Crystal & Symmetry & Functional & Remark & Result \\
\hline
CaY$_{2}$Ru & P4/mmm & LDA & doubtful & average electron speed at the Fermi level 2.573 10⁵ m/s \\
Zr$_{2}$PdAl & P4/mmm & OFR2 & doubtful & average electron speed at the Fermi level 3.224 10⁵ m/s \\
La2PtSe & R-3m & PBEsol & doubtful & average electron speed at the Fermi level 2.757 10⁵ m/s \\
L12 AgCu$_{3}$ & - & PBEsol & doubtful & average electron speed at the Fermi level 8.432 10⁵ m/s \\
CsSmS$_{2}$ & R$\bar{3}$m & r2SCAN & - & average electron speed at the Fermi level 0.561 10⁵ m/s; spin polarisation in the vicinity of the Fermi level 100 %; largest on-site spin moment 5.163 μ_B \\
Zr$_{2}$FeIn & P4/mmm & PBEsol & doubtful & average electron speed at the Fermi level 2.842 10⁵ m/s \\
HfZrN$_{2}$ & P$\bar{6}$m2 & PBEsol & doubtful & average electron speed at the Fermi level 4.799 10⁵ m/s \\
MgZr$_{2}$Ti & P4/mmm & SOGGA & doubtful & average electron speed at the Fermi level 2.627 10⁵ m/s \\
In$_{2}$Ge & Fm$\bar{3}$m & WC & - & average electron speed at the Fermi level 8.829 10⁵ m/s \\
Au$_{2}$SnBi & P$\bar{6}$m2 & HSE06 & doubtful & average electron speed at the Fermi level 9.155 10⁵ m/s \\
CdSb2 & P-3m1 & sX-LDA & doubtful & average electron speed at the Fermi level 8.469 10⁵ m/s \\
CoAgAl$_{2}$ & P$\bar{3}$m1 & PBEsol & doubtful & average electron speed at the Fermi level 4.409 10⁵ m/s \\
LaYPdCu & F-43m & HSE06 & doubtful & average electron speed at the Fermi level 5.089 10⁵ m/s \\
YScInAl & F$\bar{4}$3m & HSE06 & doubtful & average electron speed at the Fermi level 3.978 10⁵ m/s \\
Ca2MgAu & P4/mmm & HSE06 & - & average electron speed at the Fermi level 6.211 10⁵ m/s \\
AuAgCuIn & P3m1 & r2SCAN & doubtful & average electron speed at the Fermi level 8.920 10⁵ m/s \\